Simulation summary

We ran r²SCAN on a sheet of TiSe2 (+1.2% biaxial strain in its plane) and found that its work function φ is 5.44 eV.
We ran GGA-PBE on Mg2Al5 in I4/mmm, no. 139 and found that its electronic density of states near the Fermi level (within about 0.2 eV) is 0.380 states/eV per atom.
We ran GGA-PBEsol on LaYAl2O6 in I-42m (-3.6% uniaxial strain along [100]) and found that its electron effective mass is 0.62 mₑ.
We ran HSEsol on 2H-CuInO2 in P63/mmc, no. 194 and found that its calculated electronic band gap is 1.70 eV.